We ran rev-vdW-DF2 on one boron atom incorporated on the nickel sublattice of NiSi at 3.3 Å below the Ni/Si-terminated (010) face (axes b < a < c) (remark: this method missed its lab check on pure metals; metastable, as the impurity lies lower away from the site) and found that its B_Ni defect formation energy with chemical potentials from gas-phase BH3 minus 3/2 H2 for B and the ferromagnetic elemental solid for Ni is 1.67 eV and its segregation energy ΔE_seg referenced to a like site 5.0 Å beneath the surface (negative values favour this site) is -0.11 eV.